Calculated properties

When S₂Zr in P2₁/c (biaxially strained by +2.4% in the (001) plane) is calculated with GFN1-xTB (tight binding), the energy relative to the unstrained cell is 7.701 meV/atom and the mean in-plane stress, positive in tension is 2.504 GPa.
When CuIn₂LiSe₄ in I4̄ (biaxially strained by -1% in the (001) plane) is calculated with PBEsol, the hole mass (harmonic mean over directions) is 0.200 m_e, the energy relative to the unstrained cell is 0.919 meV/atom and the mean in-plane stress, positive in tension is -0.510 GPa.
When BrCu₂N₂V in P6̄m2 is calculated with r²SCAN, the net moment is 0.14 μB/atom.
We ran PBE on ilmenite-type CdO₃Sn and found that its energy of formation is -1.43 eV/atom.